DFT results

formula; space group; functional; electronic DOS in a window of about ±0.4 eV centered on the Fermi energy [states/eV per atom]
Sc2Ag3; I4/mmm; r2SCAN; 0.632